crystal  symmetry  system  functional  conduction-band effective mass [m₀]
C22H12S4  P-1, triclinic  external pressure of 2 GPa  MS0  3.22